Simulation summary

Task: estimate the DFT-r2SCAN result for monoclinic Sr2FeWO6.
Answer: magnetic moment 0.40 μ_B/atom

Task: estimate the DFT-r2SCAN result for monoclinic Sr2Mg(BO3)2 in C2/m.
Answer: formation energy -3.05 eV per atom